A neutral V_Al center (next to 3 As and 1 P) in ordered In0.5Al0.5P0.75As0.25 [R3m, #160] (32 atoms per supercell) was studied in r2SCAN (remark: doubtful), where its net spin magnetisation per cell equals 1.064 Bohr magnetons.
Within PET-OMat-S (machine-learned potential), a neutral Al_Cu center in ordered CuIn0.5Al0.5O2 [P-3m1, #164] (32-atom cell, μi = μi(pure element)) is found to have a defect formation enthalpy ΔHf of -0.60 eV.
Within MACE-MPA-0+D3(BJ) (machine-learned potential), SnGe2N4 [P21/m] is found to have a G_Hill of 47.23 GPa, an E_VRH of 129.7 GPa, a VRH Poisson's ratio of 0.373, a HV (empirical estimate) of 7.132 GPa, a vL (polycrystal) of 6.516 km s⁻¹ and an isotropic aggregate VS of 2.935 km s⁻¹.
Within r²SCAN+rVV10, a 2D form of ZrHf2Se4Te2 [C2/m, #12] (layer number N = 1) (remark: doubtful: the gap is so narrow that the bands may be crossed or inverted) is found to have a calculated lowest direct bandgap of 0.174 eV.
Within PBEsol, a Pb_Al center (site 2 of 2) in AlIn2N3 [P3m1, #156] (1/6 substitution) is found to have an a-axis length of 3.436 Å, a lattice constant c of 16.65 Å, a ⟨dNN⟩ (dopant site, 4-fold coordination) of 2.365 Å and a volumetric strain based on volume per atom of 2.963 %.
Al4CuPt3 [R3, #146] was studied in PW91 (remark: doubtful: it includes the strain energy of another functional's geometry), where its formation enthalpy equals -0.86 eV atom⁻¹.
Within PBE, ordered Li3SbSe1.5S1.5 [P1, #1] is found to have a volume of 22.2 Å³ per atom.
The (100) surface of KCo2SbAs [I4mm] (3.8 Å film) was studied in PBEsol, where its mean nearest-neighbour distance equals 2.522 Å, its film thickness (nucleus to nucleus) equals 3.081 Å and its closest atom–atom distance equals 2.231 Å.
Within rev-vdW-DF2, a sheet of WMoTe4 [Pmn21] (1 layer) is found to have a work function Φ of 4.65 eV.
Within PBEsol, AuNa3S2 [R-3c, #167] is found to have a calculated largest gap near EF of 2.369 eV and a calculated occupied-unoccupied gap of 2.369 eV.
A W_Ta center in ordered LiTa0.5Nb0.5S3 [Pmc21, #26] (1/4 substitution) was studied in PBE, where its substitution energy equals 1.79 eV.
VTiO4 [Pnc2, #30] was studied in WC, where its average DOS within approximately ±0.4 eV of the Fermi level equals 0.411 states/eV per atom, its electron spin polarization in an energy window around EF equals 96.25 % and its largest single-site spin moment (m_max) equals 0.938 Bohr magnetons.
Within PBE, a (100) slab of AlGaYN3 [P21, #4] (5.1 Å thin film) is found to have an ionization energy of 3.48 eV.
A (110) slab of ordered Mg0.75Zn0.25O [P4/mmm, #123] (10.6 Å thin film) was studied in PBE, where its E_vac − E_CBM equals 2.41 eV.
Within PBE+D3(BJ), BiSbSe3 [R3m, #160] is found to have a volume of 27.1 Å³ per atom.
A (11-20) slab of 1T-NiTe2 [P-3m1, #164] (9.6 Å thin film) was studied in PBEsol, where its mean nearest-neighbour distance equals 2.474 Å, its film thickness (nucleus to nucleus) equals 7.720 Å and its closest atom–atom distance equals 2.446 Å.
A neutral V_O center in rutile GeO2 (24 atoms per supercell) was studied in PBEsol, where its average outward displacement of the defect's nearest neighbors equals -0.051 Å and its maximum change in position of a host atom equals 0.110 Å.
WTa3HfC5 [Imm2, #44] was studied in PET-MAD-S 1.6 (machine-learned potential) (remark: doubtful: the cell and its end members may not have kept one structure), where its E_mix (ref. Ta4WC5 and Hf4WC5, both Immm) equals -5.700 meV per atom.
Within PBE+D3(BJ), Au substituting for Mg in MgAl2S2Se2 [R-3m] (under -2.4% of biaxial strain in the (0001) plane (on the ordered crystal's own axes), 1 in 4) (remark: doubtful: the moment doesn't fit the electron count, so bands are partly filled on this k-mesh) is found to have a net spin magnetisation per cell of 0.779 Bohr magnetons and a largest single-site spin moment (m_max) of 0.226 Bohr magnetons.
Within PBE+D3(BJ), a neutral V_S center in ordered MoS0.5SeTe0.5 [P21/m, #11] (24-atom cell, μi = μi(pure element)) is found to have a defect formation enthalpy ΔHf of 3.44 eV.
Within MACE-MPA-0 (machine-learned potential), Ag4SO [P-43m, #215] is found to have a volume of 22.5 Å³ per atom.
The (110) surface of zinc-blende SiGe [F-43m] (7.9 Å film, hydrogen-capped) was studied in LDA, where its ionization energy equals 4.38 eV.
A (001) slab of perovskite LuLaO3 (11.6 Å thin film) was studied in PBE, where its ionization energy equals 5.00 eV.
Within LDA, NbTaYLaO8 [C2, #5] is found to have an E_mix (ref. LaYTa2O8 and LaYNb2O8, both C2) of 0.524 meV per atom and a hole effective mass (harmonic mean over directions) of 1.784 m_0.
Within PBEsol, ordered PbS0.5Se0.5 [P4/nmm, #129] is found to have a formation enthalpy of -0.53 eV atom⁻¹.
Within PBE, a (110) slab of V3Ta2CN4 [I4/mmm, #139] (4.2 Å thin film) is found to have an average DOS within approximately ±0.2 eV of the Fermi level of 0.725 states/eV per atom.
AlGa2PAs2 [P3m1, #156] was studied in PBE, where its a-axis length equals 4.006 Å, its lattice constant c equals 9.803 Å, its calculated density equals 4.233 g/cm3, its mean nearest-neighbour distance equals 2.432 Å and its closest atom–atom distance equals 2.383 Å.
Within PBEsol, an Al_Ge center in NiPdGeSi [Pmn21, #31] (1/8 substitution) is found to have a substitution energy of -0.51 eV.
antiperovskite AlTi3N was studied in PBE, where its volume equals 14.1 Å³ per atom.
Within LDA, a neutral V_Ca center in BiCa6SiN2 [Fm-3m, #225] (40 atoms per supercell) is found to have an average DOS within approximately ±0.4 eV of the Fermi level of 0.591 states/eV per atom.
A (001) slab of S [Cmmm, #65] (15.5 Å thin film) was studied in LDA, where its work function Φ equals 5.18 eV. In the lab, S (Fddd) shows a work function of 5.4 eV.
A Ni_Co center in Al2AgCo [P4/mmm, #123] (12.5% Ni-doped, at a (001) biaxial strain of -3% (ordered structure's axes)) was studied in PBEsol (remark: doubtful), where its net spin magnetisation per cell equals 2.794 Bohr magnetons.